Calculated properties

HSE06 on r2SCAN+rVV10 geometries run on Pca2₁ ZrO2 with 6.25% Bi on cation sites, compensated by vacancies on 1.56% of O sites, stress-free, single Zr30Bi2O63 special quasirandom structure, collective polarization reversal through the Pbcm intermediate with oxygen crossing the cation planes (remark: not checked against measurements) finished: barrier height for polarization switching = 158.4 meV per formula unit